Computed values

## Mo2CuAl5 (P-4m2)
PBEsol results
mean linear thermal expansion coefficient at 300 K (full QHA, PBEsol): 9.3 10⁻⁶/K
PBEsol percentage of the other modes' thermal expansion cancelled at 300 K by phonons that stiffen on expansion: 0.0 %

## C2 Nb1 Zr1 (No. 166)
PBEsol, fully quasi-harmonic results
mean linear thermal expansion coefficient at 300 K (full QHA, PBEsol): 5.8 10⁻⁶/K

## Cd12 Hg2 La2 Zn3 (No. 166)
PBEsol results
mean linear thermal expansion coefficient at 300 K (full QHA, PBEsol): 27.1 10⁻⁶/K
PBEsol percentage of the other modes' thermal expansion cancelled at 300 K by phonons that stiffen on expansion: 0.0 %

## Sn1 Zr7 (No. 187)
PBEsol results
mean linear thermal expansion coefficient at 300 K (full QHA, PBEsol): 8.2 10⁻⁶/K
PBEsol percentage of the other modes' thermal expansion cancelled at 300 K by phonons that stiffen on expansion: 1 %

## Ba1 Sn2 (No. 164)
PBEsol results
mean linear thermal expansion coefficient at 300 K (full QHA, PBEsol): 15.7 10⁻⁶/K
adiabatic compression heating coefficient at 300 K calculated with PBEsol: 11.0 K/GPa

## Dy1 O2 Rb1 (No. 166)
PBEsol results
mean linear thermal expansion coefficient at 300 K (full QHA, PBEsol): 14.3 10⁻⁶/K
axial CTE spread (three axes, 300 K, PBEsol): 6.6 10⁻⁶/K

## Er2Pd6Be (Fm-3m)
PBEsol results
mean linear thermal expansion coefficient at 300 K (full QHA, PBEsol): 12.0 10⁻⁶/K
PBEsol percentage of the other modes' thermal expansion cancelled at 300 K by phonons that stiffen on expansion: 0.0 %

## Be1 Nb1 Si1 (No. 194)
PBEsol, fully quasi-harmonic results
mean linear thermal expansion coefficient at 300 K (full QHA, PBEsol): 8.1 10⁻⁶/K